Computed values

Pt4CuSb3 (P6/mmm, #191)
functional: r2SCAN+rVV10
mean atomic volume: 20.2 A^3/atom

Mn2RhPt (I4/mmm, #139)
functional: r2SCAN
ΔE for release of Mn(s): 0.84 eV per Mn atom

La2SiO5 (C2/c, #15)
functional: r2SCAN
net magnetic moment μ: 0.00 μB per atom

LiLaTc2O6 (R3, #146)
functional: r2SCAN
heat of formation: -2.29 eV atom⁻¹

Ga2B3 (C2/m)
functional: r2SCAN
heat of formation: 0.12 eV atom⁻¹

GeS2 (F222)
functional: r2SCAN
calculated bandgap energy: 2.95 eV
expt.: GeS2 (phase not stated): band gap 3.4 eV

Cu4PdO5 (P42/m, #84)
functional: r2SCAN, Reuss's bound at 300 K
bulk modulus in the Reuss approximation at T = 300 K from the r2SCAN meta-GGA: 155.4 GPa

Fe2PdPt (P4/mmm, #123)
functional: r2SCAN
maximum local magnetic moment: 3.28 μ_B
magnetization: 1.49 T
magnitude of the spin polarisation P at the Fermi energy: 58 %

LaF (I4/mmm, #139)
functional: r2SCAN
remark: the magnetic order is undecided
maximum local magnetic moment: 0.22 μ_B
magnetization: 0.08 T
magnitude of the spin polarisation P at the Fermi energy: 34 %
energy of the lowest non-ferromagnetic order relative to the ferromagnetic state: 1 meV per magnetic atom

Na11BiSn4O16 (P2, #3)
functional: HSE06
calculated min. direct gap: 2.13 eV
calculated E_gap with SO coupling: 2.04 eV

BiCuVO6 (P1)
functional: r2SCAN+rVV10
heat of formation: -1.58 eV atom⁻¹

NbTcO4 (I41md, #109)
functional: r2SCAN
largest altermagnetic band splitting: 0.44 eV
mean altermagnetic spin-splitting energy ⟨ΔE⟩: 0.106 eV
energy by which the lowest altermagnetic ordering is favored over its best non-AM competitor: 46.3 meV per magnetic atom

V7Mn8Si (R3m)
functional: r2SCAN
mean atomic volume: 13.5 A^3/atom

Y2IrO5 (P-1)
functional: r2SCAN
density ρ: 7.18 g/cm3
formation energy with respect to competing phases: 128 meV/atom
energy of cohesion: 6.36 eV atom⁻¹

Na2Cu3O4 (C2/m, #12)
functional: r2SCAN+U
E(lowest collinear) − E(spin spiral): 1.5 meV per magnetic atom
spin rotation per unit length along the spiral propagation direction: 200 ° per nm
real-space periodicity of the spiral magnetic order: 18 Å
departure from collinearity between the closest mutually rotated neighbouring moments in the spiral: 58 deg

GdAlO2 (P21/c)
functional: r2SCAN
density ρ: 7.06 g/cm3
formation energy with respect to competing phases: 87 meV/atom
energy of cohesion: 6.33 eV atom⁻¹
DOS at EF: 0.06 per eV per atom